DFT results

With HSE06 + SOC, we obtain for electrons in Sr2CaWO6 [P21/c] a Seebeck coefficient at 900 K (doping 1e+18 per cm³) of -755 μV/K, a Seebeck coefficient at 900 K (doping 1e+19 per cm³) of -557 μV/K, a Seebeck coefficient at 900 K (doping 1e+20 per cm³) of -361 μV/K and a Seebeck coefficient at 900 K (doping 1e+21 per cm³) of -177 μV/K. With r2SCAN + SOC, we obtain for holes in Mg2CdZnS4 [I-42m] a Seebeck coefficient at 900 K (doping 1e+18 per cm³) of 789 μV/K, a Seebeck coefficient at 900 K (doping 1e+19 per cm³) of 591 μV/K, a Seebeck coefficient at 900 K (doping 1e+20 per cm³) of 393 μV/K and a Seebeck coefficient at 900 K (doping 1e+21 per cm³) of 201 μV/K. Calculations on hole carriers in BaCa₆V₄O₁₇ [R3̄m, No. 166] with r2SCAN + SOC (remark: The holes are so heavy that they may hop rather than move in bands, which the calculation assumes) yield a Seebeck coefficient at 900 K (doping 1e+18 per cm³) of 794 μV/K, a Seebeck coefficient at 900 K (doping 1e+19 per cm³) of 595 μV/K, a Seebeck coefficient at 900 K (doping 1e+20 per cm³) of 396 μV/K and a Seebeck coefficient at 900 K (doping 1e+21 per cm³) of 192 μV/K. Calculations on hole carriers in ordered AuTe₀.₅S₀.₅ [Cm, No. 8] with r2SCAN + SOC (remark: The undoped crystal's own electrons and holes change the coefficient by 10 μV/K or more up to 10²⁰ per cm³ at 300 K, up to 10²¹ at 600 K and up to 10²¹ at 900 K, and the second set's often at heavier doping and lower temperature too. Those values, of which some even have their sign reversed, hang on the overlap, and on giving electrons and holes the same relaxation time. r2SCAN can close a real gap. HSE06 gives these bands no gap) yield a Seebeck coefficient at 900 K (doping 1e+18 per cm³) of -18 μV/K, a Seebeck coefficient at 900 K (doping 1e+19 per cm³) of -16 μV/K, a Seebeck coefficient at 900 K (doping 1e+20 per cm³) of -2 μV/K and a Seebeck coefficient at 900 K (doping 1e+21 per cm³) of 67 μV/K.